Q: What does HSE06 give for Co4Ag in R-3m?
A: The density of states within about 0.2 eV of the Fermi level is 0.464 states/eV per atom, the spin polarisation near the Fermi level is -55.94 % and the largest spin moment on one atom is 2.091 μB.

Task: estimate the r2SCAN+rVV10 result for Hf2SnSe4Te2 in C2/m.
Answer: density of states within about 0.2 eV of the Fermi level 0.195 states/eV per atom